Calculated properties

Within r2SCAN, A15 Nb3Ga (Pm-3n) is found to have a density of 8.41 g/cm³, an energy above competing phases of 45 meV/atom, a cohesive energy of 5.77 eV/atom and a states at Fermi level of 1.55 per eV per atom.
Within r2SCAN, Li3MgAlTe2S2 (Pnma) is found to have a density of 3.17 g/cm³, an energy above competing phases of 79 meV/atom and a cohesive energy of 3.49 eV/atom.
Within r2SCAN+rVV10, KSi2N3 (C2) (ISPIN = 1) is found to have a density of 3.00 g/cm³ and a cohesive energy of 5.26 eV/atom.
Within r2SCAN, tetragonal Mo2B (I4/mcm) is found to have a density of 9.24 g/cm³, a cohesive energy of 6.13 eV/atom and a states at Fermi level of 0.654 per eV per atom. Experimentally, Mo2B (I4/mcm) has a density of 9.2 g/cm³ (tetragonal, 298 K).
LaTcSi (P4/nmm) was studied in r2SCAN, where its density equals 6.68 g/cm³, its cohesive energy equals 5.58 eV/atom and its states at Fermi level equals 0.536 per eV per atom.
LuAuSn (P-6m2) (ISPIN = 1) was studied in r2SCAN+rVV10, where its density equals 12.25 g/cm³, its cohesive energy equals 4.72 eV/atom and its states at Fermi level equals 0.154 per eV per atom.
BaGa2SiTe6 (C2/c) was studied in r2SCAN+rVV10, where its density equals 5.09 g/cm³, its energy above competing phases equals 45 meV/atom and its cohesive energy equals 3.44 eV/atom.
Within r2SCAN, YNiGeSi (Cmcm) is found to have a density of 6.15 g/cm³, an energy above competing phases of -35 meV/atom, a cohesive energy of 5.17 eV/atom and a states at Fermi level of 0.34 per eV per atom.
In4SnGe3O14 (R-3m) was studied in r2SCAN, where its density equals 7.03 g/cm³ and its cohesive energy equals 4.75 eV/atom.
CsPaF6 (Cmme) was studied in r2SCAN, where its density equals 5.02 g/cm³, its energy above competing phases equals -38 meV/atom and its cohesive energy equals 5.44 eV/atom.
Within PBE, NiAs-type ScTe is found to have a density of 5.57 g/cm³, an energy above competing phases of -96 meV/atom, a cohesive energy of 4.44 eV/atom and a states at Fermi level of 0.80 per eV per atom. Experimentally, it has a density of 5.65 g/cm³ (hexagonal, 298 K).
Within r2SCAN, α-Pt2Si is found to have a density of 14.99 g/cm³, a cohesive energy of 6.11 eV/atom and a states at Fermi level of 0.235 per eV per atom. When it is measured, the density is 15.196 g/cm³ (α, ZrH2 type, at 34 at.% Si, X-ray density).